hydroxylated β-phase Ga2O3(010) surface, with terminal and bridging OH densities of 5.8 and 5.8 nm⁻², reaction O-H* + ZnEt2 → O-ZnEt* + C2H6 (first ligand exchange), in-plane supercell area of 1.37 nm² by r²SCAN+rVV10 (remark: not checked against measurements) -> adsorption energy before reaction (negative if bound) -1.03 eV, reaction energy (from the separated reactants to the separated products) -2.15 eV, reaction energy (from the separated reactants to the separated products, at the best site found) -2.23 eV, reaction energy (from the separated reactants to the adsorbed products, before desorption) -2.52 eV, desorption energy of the gaseous product 0.37 eV
β-Si3N4(0001) surface terminated with 6.0 NH2 and 6.0 NH per nm², band of the N-C stretch of CH2 bonded to C and N (mixed with the N-C stretch of CH3 bonded to N; the higher in wavenumber of 2 such; 3 modes per cell) at the reacting site after the step N-H* + Hf(NEtMe)4 → N-Hf(NEtMe)3* + HNEtMe, in-plane cell area of 1.5 nm² by r²SCAN+rVV10 (remark: such values missed their lab check in r2SCAN+rVV10; the product may have lower forms) -> harmonic wavenumber (intensity-weighted mean) 1158 cm-1
substitutional N on the O site near the interface of Al2O3 on Al0.25Ga0.75N(0001), interface 2, Al0.25Ga0.75N (000-1) (N face)/amorphous Al2O3, d = 4.5 Å into the Al2O3, site bonded to 3 Al atoms by TASK (remark: one site in one model; the same calculation in HSE06 missed its lab check) -> effective correlation energy U (charge 0) 0.49 eV
wurtzite aluminum nitride in P63mc, hexagonal, complex formed by a Sc dopant on an Al site and a C dopant on a N site (ScAl–CN), lowest-energy structure taken separately for each charge by DFT (r2SCAN) (remark: not checked against measurements) -> relaxation volume (charge +3, Fermi level at the valence band top) 14.8 Å³, relaxation volume (charge +3, Fermi level at the conduction band bottom) 35.1 Å³, slope of the formation energy with tensile biaxial strain in the (001) plane (charge +3, Fermi level at the valence band top) -118 meV/%, slope of the formation energy with tensile strain under uniaxial stress along [100] (charge +3, Fermi level at the valence band top, minimum over orientations) -64 meV/%, slope of the formation energy with tensile strain under uniaxial stress along [100] (charge +3, Fermi level at the valence band top, maximum over orientations) -10 meV/%
Ta2AlC in P63/mmc, Na on Ta's site by RPBE on r²SCAN geometries (remark: not checked against measurements) -> solution energy (against bulk Na and bulk Ta) 3.05 eV
IrSi in Pnma, He migration by the interstitial mechanism, on the way He takes a site of Si and pushes that atom out, at the highest saddle for diffusion in three dimensions, He next to 2 Si and 4 Ir, host Si displaced off the lattice sites by DFT (r2SCAN) -> Bader charge of He -0.10 e, Bader volume of He 4.3 Å³
•C≡Si_3 centre near the polar-face 4H-SiC/SiO2 interface, 0.8 Å into the 4H-SiC from interface 2, the C face, (000-1), of 4H-SiC against SiO2, total charge 0, reaction: C• + HCl → C-Cl + H by DFT (r2SCAN) (remark: one path at one site in one model; not checked against measurements) -> reaction energy from separated reactants to separated products 2.89 eV
Si–Si bond cleavage in the SiGe cluster model Si(OH)3-Si(SiH3)2GeH3 by OH⁻ in aqueous solution, extra explicit waters: 3, etchant: 1 M, mechanism: associative by ωB97M-V/C-PCM//B3LYP-D4 (remark: this method missed its lab check) -> Gibbs energy barrier at 25 °C (largest rise from the reactants or any minimum reached first) 51.2 kJ/mol, log10 of the Eyring rate per bond in s⁻¹ (25 °C, 1 mol/L of etchant) 3.8
Ag(111) (clean surface), Cl atom (in Cl4Mo; bonded to Mo, and to Ag of the surface; one of 3 alike) of the adsorbed product of the step MoCl5 → MoCl4* + Cl*, adsorbed at an areal density of 0.87/nm² by r²SCAN on r²SCAN+rVV10 geometries (remark: may be in another magnetic state; the product may have lower forms; may include a change of magnetic state) -> Bader charge of Cl (with the core hole, counting its charge) -0.01 e, adsorbate's gain of Bader electrons with the core hole (which overstates the charge transfer) 0.69
AlH(CH3)2* → Al(CH3)2* + H* on Al/Ni-terminated NiAl(110) with 3.0 EtCp/nm² preadsorbed, in-plane cell area 1.64 nm² by optB88-vdW//rev-vdW-DF2 (remark: this method puts whole depositions too far uphill) -> reaction energy (each species adsorbed separately) 0.17 eV
a single Ni adatom at a close-packed step of Cu(100) by transition-state theory on PBEsol with r²SCAN+rVV10's prefactor (remark: the same calculation in r2SCAN+rVV10 missed its lab check on barriers; the prefactor is assumed, and may be tenfold off) -> rate per path of descending the step by exchange (25 °C) 3600 s⁻¹, rate per path of descending the step by exchange (100 °C) 240000 s⁻¹, rate per path of descending the step by exchange (250 °C) 2.8e+07 s⁻¹, rate per path of descending the step by exchange (400 °C) 4e+08 s⁻¹
ruthenium metal in P63/mmc, hexagonal, ordered substitutional alloy with Sc occupying 1/16 of the Ru sites, charge-neutral Ru15Sc cell with P-6m2 symmetry, under [0001] uniaxial tensile stress, remaining stresses zero by DFT (r2SCAN) (remark: run without spin, though a magnetic state lies lower at the highest stress) -> transverse strain (perpendicular to the load and to [2-1-10], at 1% tensile strain) -0.2 %, transverse strain (perpendicular to the load and to [2-1-10], at 2.5% tensile strain) -0.6 %, transverse strain (perpendicular to the load and to [2-1-10], at 5% tensile strain) -1.1 %, transverse strain (perpendicular to the load and to [2-1-10], at 7.5% tensile strain) -1.5 %, transverse strain (perpendicular to the load and to [2-1-10], at 10% tensile strain) -1.9 %, transverse strain (perpendicular to the load and to [2-1-10], at 12.5% tensile strain) -2.4 %
substitutional C on an O site with added H near the amorphous SiO2/amorphous InGaZnO4 interface, 1.7 Å deep in a-InGaZnO4, measured from interface 1 by hybrid DFT (HSE06) (remark: one site in one model; includes a wider rearrangement of the stack; an unsure charge correction; its depth differs with its charge; the passivant doesn't stay bonded at the defect; a nearby site is lower; a lower state of another sort isn't counted; not checked against measurements) -> binding energy (positive if bound) relative to interstitial H 6.0 Å into the amorphous InGaZnO4 (Fermi level at the VBM of amorphous InGaZnO4) -0.07 eV, binding energy (positive if bound) relative to interstitial H 6.0 Å into the amorphous InGaZnO4 (Fermi level at mid-gap of amorphous InGaZnO4) -0.07 eV, binding energy (positive if bound) relative to interstitial H 6.0 Å into the amorphous InGaZnO4 (Fermi level at the CBM of amorphous InGaZnO4) -0.07 eV
gaseous GeH2MeCl, name: chloro(methyl)germane by binary-encounter-Bethe (BEB) theory on G0W0 levels//ωB97X-D3(BJ) (remark: not checked against measurements) -> total electron-impact ionization cross section at 12 eV 0.187 Å², total electron-impact ionization cross section at 15 eV 1.50 Å², total electron-impact ionization cross section at 20 eV 4.28 Å², total electron-impact ionization cross section at 30 eV 7.98 Å², total electron-impact ionization cross section at 50 eV 10.6 Å², total electron-impact ionization cross section at 70 eV 10.9 Å²
amorphous In-Ga-Zn oxide (In:Ga:Zn = 2:1:2), Zn atom (bonded to 3 O and 1 H; to 4 O without the defect; 1.77 Å from the defect) at an O vacancy holding one H (charge +1; as H on metal; the missing O was bonded to 1 In, 1 Ga and 1 Zn; nearest metals Ga at 1.9 Å, Zn at 2.2 Å, Zn at 2.7 Å, In at 3.0 Å and Ga at 3.7 Å) by DFT (r2SCAN) (remark: not checked against measurements; a learned potential made the glass; without the cell's charged background, about 0.2 eV higher per unit of positive charge; with the core hole its sign may differ) -> initial-state Zn 1s binding-energy shift (relative to its element's mean in the defect-free film) 0.62 eV, initial-state Zn 1s binding-energy shift (relative to the same atom without the defect) 0.56 eV
NiCl2(g) + HCHO(g) → Ni(s) + CO(g) + 2 HCl(g) by CCSD(T) with measured sublimation enthalpies -> reaction enthalpy at 298 K -1.20 eV
second intermediate of Si-Si bond cleavage by F⁻ in water, computed on the Si(OH)3-SiH(SiH3)2 cluster model of silicon, 3 further explicit waters, etchant at 1 mol/L, associative path; at this point: with the bond broken and a new group on the center by ωB97M-V/SMD//B3LYP-D4 -> intrinsic atomic orbital charge on the central Si 1.99 e, intrinsic atomic orbital charge on the leaving Si -0.44 e, Si-F Wiberg bond order (new bond) 0.61
layer of atomic H on the Mo(111) surface, 9.7 × 10¹⁴ H atoms/cm² by RPBE on rescaled rev-vdW-DF2 geometries (remark: the same calculation in rev-vdW-DF2 missed its lab check on pure metals) -> mean adsorption energy per H atom (H taken from gaseous ½ H2, negative if exothermic) -0.44 eV
amorphous indium gallium zinc oxide with an atomic ratio of In:Ga:Zn = 3:2:1, O atom (neighbours Ga at 1.88 Å (which has 4 O), Zn at 1.95 Å (4 O), In at 2.24 Å (5 O); 3.81 Å from the defect) at an O vacancy holding one H (charge -1; as H on metal; the missing O was bonded to 4 In; nearest metals In at 1.9 Å, In at 2.1 Å, In at 2.4 Å, In at 2.9 Å and Ga at 3.5 Å) by LAK ΔSCF on r²SCAN geometries (remark: not checked against measurements; a learned potential made the glass; it may ionize in a larger cell; metals trap two of the electrons, and in HSE06 such forms are almost never as stable as charge +1; without the cell's charged background, about 0.2 eV higher per unit of positive charge) -> core-level O 1s binding-energy shift (relative to its element's mean in the defect-free film) -0.67 eV
amorphous indium gallium zinc oxide with an atomic ratio of In:Ga:Zn = 2:3:1, O atom (bonded to 1 In and 2 Ga; 3.58 Å from the defect) at interstitial H (charge +1; as a hydroxyl; nearest metals Ga at 2.4 Å, Ga at 2.7 Å, Ga at 2.7 Å, Ga at 3.4 Å and In at 3.5 Å) by HSE06 on r²SCAN geometries (remark: such values missed their lab check; a learned potential made the glass) -> quadrupole coupling C_Q of ¹⁷O 5.27 MHz
gaseous W(CO)5(NCMe), name: (acetonitrile)pentacarbonyltungsten by PBE0-D3(BJ)//ωB97X-D3(BJ) (remark: not checked against measurements; the ion may have a lower form) -> adiabatic electron affinity (the anion is in loosely held pieces) 1.08 eV
vacancy-compensated Y-doped Pca2₁ Hf0.25Zr0.75O2, Y on 6.25% of cation sites and vacancies on 1.56% of O sites, zero pressure, one Zr23Hf7Y2O63 SQS by r²SCAN+rVV10 -> mean static permittivity (at fixed strain) 24.1, static permittivity along the long axis a (at fixed strain) 20.6, static permittivity along b (at fixed strain) 25.2, static permittivity along the polar axis c (at fixed strain) 26.4
Sb_2 cluster supported on bare rutile TiO2(110), minimum-energy configuration found, non-reacted with the surface by HSE06+D3(BJ)//r²SCAN+rVV10 (remark: the same calculation in r2SCAN+rVV10 missed its lab check; the program warned about an electronic state; depends on the slab's thickness) -> binding energy per atom against isolated adatoms (positive if bound) 1.34 eV, energy to detach one atom as an isolated adatom 2.69 eV
amorphous InGaZnO4, O atom (neighbours Zn at 1.95 Å (which has 4 O), Zn at 1.98 Å (3 O), In at 2.08 Å (5 O), Zn at 2.23 Å (5 O); 2.74 Å from the defect) at an O vacancy with one H 4.2 Å away (charge -1; as H on metal; the missing O was bonded to 2 In, 1 Ga and 1 Zn; the metals nearest to the vacant site are In at 1.6 Å, In at 2.0 Å, Zn at 2.2 Å, Ga at 3.3 Å and Ga at 3.4 Å) by DFT (r2SCAN) (remark: such values missed their lab check; a learned potential made the glass; metals trap two of the electrons, and in HSE06 such forms are almost never as stable as charge +1) -> quadrupole coupling C_Q of ¹⁷O 2.24 MHz, field-gradient asymmetry η 0.65